First-principles data

- trifluoroacetylacetone (enol) adsorbed on Ru(0001), with a full layer of H in fcc hollows, not dissociated, surface concentration 0.99E14 cm-2: r²SCAN+rVV10 (remark: not checked against measurements) E_ads (negative for stable adsorption) -0.69 eV
- atomic Cl adsorbed on fluorinated α-Al2O3(0001), with 5.1 terminal F and 5.1 bridging F per nm², 0.73 adsorbates per nm²: RPBE-D3//r²SCAN+rVV10 (remark: not checked against measurements) E_ads (negative for stable adsorption) -0.41 eV, energy of adsorption from half an isolated Cl2 molecule 0.89 eV
- Ti(NMe2)4 adsorbed on bare InP(110), not dissociated, surface concentration 0.68E14 cm-2: ωB97M-V//r²SCAN+rVV10 (remark: the same calculation in r2SCAN+rVV10 missed its lab check) E_ads (negative for stable adsorption) -1.70 eV
- BF3 on Mo(321): optB88-vdW//rev-vdW-DF2 (remark: the same calculation in rev-vdW-DF2 missed its lab check) adsorption energy (negative values indicate binding) -0.78 eV, formation energy E_f with respect to gaseous HF, BH3 and H2 -5.01 eV